With vdW-DF-cx, we obtain for LaCrO4 (I41/a) (spins ferromagnetic) (remark: doubtful: it includes the strain energy of another functional's geometry) a formation enthalpy of -2.78 eV/atom.